DFT results

Sr2Ga3Al [P-6m2] was studied in r2SCAN meta-GGA, where its enthalpy of formation equals -0.53 eV per atom.

The (111) face of In7Te [Fm-3m] was studied in r²SCAN+rVV10, where its surface energy σ equals 0.43 J/m^2.

Within HSE06+D3, SbPOF8 [P2_1/c] is found to have a volume of 15.2 A^3/atom.

Within r2SCAN meta-GGA, ditungsten carbide [P-31m] is found to have a ρ of 16.87 g cm⁻³, an energy relative to competing phases of 129 meV per atom, a cohesive energy of 7.85 eV per atom and a DOS(EF) of 0.54 per eV per atom. Measurements on W2C (hexagonal) find a density of 17.34 g/cm³ (theoretical) and a cohesive energy of 8.44 eV per atom (atomization energy from thermochemical data at 298 K).

Within Meep, on r²SCAN+rVV10, Ba2NiZn [Amm2] is found to have an image contrast of the mask's dense lines of 95.8 % and a reticle-induced offset in best focus between two pitches of 15.7 nm.

Within strained cells' levels (r²SCAN, without spin-orbit coupling), Mg2ZnS3 [Cmc2_1] (temperature: 600, bands: hse06, carriers: electrons, doping: 19) is found to have an electron DP constant of 4.5 eV.

Within r2SCAN meta-GGA, MgHfN2 [R-3m] is found to have an enthalpy of formation of -1.67 eV per atom.

Sr3GaP3 [Cmce] was studied in HSE06 hybrid DFT, where its theoretical band-gap energy equals 1.38 eV.